Simulation summary

Crystal & System & Method & Remark & Result \\
\hline
Si-site Ta at the Σ11 symmetric tilt grain boundary with (113) boundary plane and [1$\bar{1}$0] tilt axis in fluorite CoSi$_2$ & area per solute atom of 0.94 nm² & r2SCAN meta-GGA & not checked against measurements; the host has moments that may be an artifact; the fracture surfaces are metastable & change in ideal work of separation per segregant atom, Rice-Wang thermodynamic model, segregant remaining at its as-fractured site (negative if embrittling) 0.28 eV; work of separation with solute minus that without, per area (solute not moved to another surface site after cleavage) 0.05 J m-2; surface segregation energy from a substitutional site in bulk CoSi$_2$, solute left at its as-cleaved site (negative if bound) -0.30 eV \\
reaction Si(OH)$_3$-OSiH$_3$ + HF + CH3COOH (aq, Si-O cleavage, SiO$_2$ cluster model) & 3 additional explicit water molecules, 1 M preassociated etchant, associative pathway & ωB97M-V/SMD//B3LYP-D4 & this method missed its lab check; a structure keeps a stray imaginary mode & G(INT2, adduct) − G(separated reactants) at 25 °C 15.5 kJ mol⁻¹ \\